[HSE] Sr2ScTaSi2O10 (P-1): static permittivity = 15.3